First-principles data

Calculations on trigonal Al$_{3}$CuNi (space group P3m1, No. 156) with PBEsol yield an enthalpy of formation of -0.4 eV/atom. Calculations on monoclinic Pt$_{4}$Pd$_{4}$Si (space group Cm, No. 8) with r2SCAN yield an enthalpy of formation of -0.2 eV/atom.